We ran DFT (r2SCAN) on trigonal CaSnSeO6 in P312, #149 and found that its lowest zone-center optical phonon frequency (negative if imaginary) is 130.6 cm^-1, its average ε_∞ is 3.440, its long-wavelength index of refraction (isotropic average) is 1.855 and its optical birefringence (extraordinary minus ordinary) is -0.182.
We ran DFT-PBEsol on TlInSeBr6 in I-4 and found that its lowest zone-center optical phonon frequency (negative if imaginary) is 19.77 cm^-1, its average ε_∞ is 6.819 and its long-wavelength index of refraction (isotropic average) is 2.611.
When rhombohedral In2Te in R-3m, #166 is calculated with DFT (r2SCAN), the lowest zone-center optical phonon frequency (negative if imaginary) is 44.73 cm^-1.
We ran DFT-PBEsol on tetragonal CaScRh2 in P4/mmm, #123 and found that its lowest zone-center optical phonon frequency (negative if imaginary) is 114.1 cm^-1, its e-ph resistivity at 300 K (I ∥ ab) is 3.544 μΩ·cm, its ρ_c (phonon-limited, 300 K) is 3.990 μΩ·cm, its λ is 0.104 and its mean free path of electrons at 300 K is 34.79 nm.
We ran DFT-PBEsol on LuScZnIn in I4/mmm (+1.5% biaxial strain in the (110) plane) and found that its lowest zone-center optical phonon frequency (negative if imaginary) is 66.10 cm^-1.
When Zr2Si2TeSe in P4mm is calculated with DFT-PBEsol, the lowest zone-center optical phonon frequency (negative if imaginary) is 93.44 cm^-1.
When trigonal Th2NAsO in P3m1, #156 ((0001) in-plane biaxial strain of +1.5%, no out-of-plane cell relaxation) is calculated with r²SCAN+D3(BJ)-ATM, the lowest zone-center optical phonon frequency (negative if imaginary) is 87.55 cm^-1, the average ε_∞ is 8.543 and the long-wavelength index of refraction (isotropic average) is 2.923.
When monoclinic Sn2ZrF8 in C2/m, #12 ((001) in-plane biaxial strain of +2.4%) is calculated with rVV10, the lowest zone-center optical phonon frequency (negative if imaginary) is 60.39 cm^-1.